DFT results

kinetic Monte Carlo on r²SCAN (VASP) predicts that O/Pd(1 ML)/Ru(0001) (30 L O2 dosed at 200 K) has an oxygen coverage of 0.00 ML.
LDA (CP2K, on a learned potential's structure, mesh ang: 28, transmission mesh ang: 130) gives a (20-21) grain boundary in Ru a resistance-area product of 0.481 fΩ m².
the mean of r²SCAN and BEEF-vdW gives O/Pt(1 ML)/Ir(111) (10 L O2 dosed at 450 K) a differential E_ads(O) at final coverage of -0.64 eV and an average adsorption energy per O atom of -0.57 eV.
r²SCAN (VASP, relaxed, arrangements: 3, test path: True) gives O hop in a-SiO2 with one O vacancy (path O–V–CH2, V on the Si⁴⁺ site, CH2 on the O site, around site 63, θ(Si–O–Si) = 127°, 147°) a diffusion barrier of 0.0900 eV.
CCSD(T) at the basis limit gives the oxidative addition of the H3Si–PH2 bond to Al(CH3) a precursor complex binding energy of 11.58 kJ mol⁻¹, an insertion barrier ΔE‡ of 50.76 kJ mol⁻¹ and a reaction energy ΔE of -140.92 kJ mol⁻¹.
HSE06 + spin-orbit coupling gives substitutional Sb on Si site 1 (1 Co and 3 Si neighbors) in layer 1 of the a-Co0.50Si0.50/Si interface (sample 2) an energy change on segregation from the bulk of -1.16 eV and an electron barrier height shift of -0.230 eV.
the mean of r²SCAN and BEEF-vdW gives O adsorbed on a Ru/Tc/Ru(0001) sandwich structure strained by +3% an adsorption energy of atomic oxygen at 1/4 monolayer coverage of -3.06 eV and an energy change on swapping the surface and subsurface layers under oxygen of -0.22 eV atom⁻¹.
HSE06 (VASP, on a learned potential's structure) predicts that C making the Si(0)-Si(+3)-O diffusion jump at the (110)-oriented Si/SiO2 boundary subjected to -3.5% strain (structural model A, entry no. 62: 2.34 Å Si-Si bond, 150° Si-O-Si angle) has a diffusion barrier of 4.00 eV.
HSE06 + spin-orbit coupling predicts that the Se dopant occupying void site 3, surrounded by 3 Ti, 1 Ge and 3 Si atoms, in the film of amorphous-Ti0.50(Si,Ge)0.50-on-Si0.5Ge0.5 contact sample 10 has an energy change on segregation from the bulk of -2.24 eV and an electron barrier height shift of -0.100 eV.
r²SCAN (VASP, relaxed, cells: 2) predicts that B for Si in the film (site 1, with 2 Ti and 4 Si as neighbours) at a contact of amorphous Ti0.50Si0.50 on Si, wide sample 4 has an energy change on segregation from the bulk of -1.13 eV, an electron barrier height shift of 0.025 eV and a dopant-induced volume change of -10.6 Å^3.
MP2 (Psi4, basis: jun-cc-pV(Q+d)Z) predicts that the oxidative addition of the H3Si–SiH3 bond to CHCl has a singlet–triplet splitting of the attacking species of 15.35 kJ mol⁻¹.
r²SCAN (CP2K, on a learned potential's structure, mesh ang: 28, transmission mesh ang: 130) gives a Σ7(123) grain boundary in W with C at interstitial site 1 a resistance-area product of 1.700 fΩ m².
the mean of r²SCAN and BEEF-vdW gives O adsorbed on a Fe/Co/Fe(110) sandwich structure strained by -1.3% an adsorption energy of atomic oxygen at 1/4 monolayer coverage of -3.27 eV and an energy change on swapping the surface and subsurface layers under oxygen of 0.26 eV atom⁻¹.
HSE06 (VASP, on a learned potential's structure, mesh ang: 14) gives a Σ = 5 (310) grain boundary in pure copper a GB energy of 0.807 J/m².
r2SCAN predicts that As for Si in plane 4 (site 3, with 4 Si as neighbours) at a contact of amorphous Ti0.50Si0.50 on Si, sample 7 has a dopant-induced volume change of 2.26 Å^3, an energy left over after taking out the dopant atom of 0.0012 eV and an unsigned residual change in volume following dopant removal of 0.011 Å^3.
r2SCAN gives the P_Si point defect in layer 1 of Si0.5Ge0.5/a-Ti0.50(Si,Ge)0.50 interface sample 4 (site 1, coordination environment: 2 Ti, 1 Ge, 3 Si) a dopant-induced volume change of 0.973 Å^3, an energy left over after taking out the dopant atom of 0.00082 eV and an unsigned residual change in volume following dopant removal of 0.12 Å^3.
HSE06 + spin-orbit coupling gives P for Si in the film (site 13, with 6 Ti and 1 Si as neighbours) at a contact of amorphous Ti0.50Si0.50 on Si, sample 8 an energy change on segregation from the bulk of -1.48 eV and an electron barrier height shift of -0.01 eV.
r²SCAN (VASP, unrelaxed) predicts that Sb for Ge in the film (site 1, with 1 Ti and 4 Ge as neighbours) at a contact of amorphous Ti0.33(Si,Ge)0.67 on Si0.5Ge0.5, sample 2 has an energy change on segregation from the bulk of -1.25 eV and an electron barrier height shift of -0.208 eV.
HSE06 gives B migration along Si²⁺-O-Si⁴⁺ at the Si(001)/SiO2 interface in charge state +1 (model B, across site 20, Si-O-Si angle 149°) a diffusion barrier of 0.86 eV.
HSE06 gives the Si atom jump along Si(1+)–Ge–O (Ge replacing Si(1+), entry 16, d(Si–Si) = 2.30 Å, θ(Si–O–Si) = 135°) in Si(111)/SiO2 interface model A a form. energy w.r.t. the atom in c-Si of 0.79 eV, a hop reaction energy (EFS − EIS) of 0.400 eV and a diffusion barrier of 2.41 eV.
CCSD(T) (Psi4, basis: cc-pV(T+d)Z) gives the insertion of CF2 into H3Si-Cl an insertion barrier ΔE‡ of 58.38 kJ mol⁻¹.
r2SCAN predicts that structure 2 of the Rh Σ11(332) boundary with one S atom per 2-fold cell occupying interstice 1 has a segregation energy normalized by the number of defects of -2.61 eV, a GB energy of 0.82 J/m², a volume expansion per unit boundary area of 0.381 angstrom and a resistance-area product of 0.358 fΩ m².
BEEF-vdW (VASP, free layers: 2, k points: 12, layers: 4) gives O2 on Mo(110) precovered with 3/4 ML O an O2 dissociation barrier of 0.00 eV, a dissociative adsorption energy of O2 of -6.09 eV and a work function prior to adsorption of O2 of 6.33 eV.
r²SCAN (our DFT code, on a learned potential's structure) predicts that the Cu Σ19(116) GB with one C atom in interstitial position 1 and another replacing Cu at the open site has a resistance-area product of 0.397 fΩ m².